InAlGe$_2$O$_7$ (Imma, #74) by TPSS (remark: doubtful: it includes the strain energy of another functional's geometry) → formation energy referenced to the Fd$\bar{3}$m phases of In$_2$Ge$_2$O$_7$ and Al$_2$Ge$_2$O$_7$ -5.902 meV per atom